We ran r2SCAN meta-GGA on ScTiNi2Pt4 (I4/mmm) and found that its volume is 14.3 Å³/atom.
We ran r2SCAN meta-GGA on BaAl2SiO6 (R32) and found that its density is 3.45 g/cm³, its energy above competing phases is 51 meV/atom and its cohesive energy is 6.33 eV/atom.
We ran r2SCAN meta-GGA on Cu2Cd5GaS8 (P-42m) (remark: the magnetic order is undecided) and found that its largest atomic moment is 0.28 μB, its magnetisation is 0.03 T, its size of the spin polarisation at Fermi level is 72 % and its lead of parallel spins over the best other order is 1 meV per magnetic atom.
When Ti16O31 (C2/m) is calculated with r2SCAN meta-GGA, the volume is 11.9 Å³/atom.
We ran r2SCAN meta-GGA on the (001) surface of FePd5 (Cmmm) and found that its surface energy is 1.77 J/m2.
In experiments on Ir (Fm-3m), the density is 22.65 g/cm³ (ccp, 293 K) and the cohesive energy is 6.94 eV per atom (0 K). When iridium is calculated with r2SCAN meta-GGA, the density is 22.47 g/cm³, the energy above competing phases is 0 meV/atom, the cohesive energy is 7.12 eV/atom and the states at Fermi level is 0.87 per eV per atom.
We ran r²SCAN, against HSE06's band edges on interstitial F in calcium ferrite-type CaAl2O4 (Pnma) and found that its defect's donor level, below the conduction-band bottom is 3.91 eV, its defect's acceptor level, above the valence-band top is 2.84 eV and its defect's deepest level, from the nearer band edge is 2.84 eV.
Measurements on HgAl2S4 (Fd-3m) find a density of 4.68 g/cm³ (spinel, metastable high-pressure phase, X-ray density). We ran r²SCAN+rVV10 on HgAl2S4 (Fd-3m) and found that its density is 4.68 g/cm³, its energy above competing phases is -17 meV/atom and its cohesive energy is 3.91 eV/atom.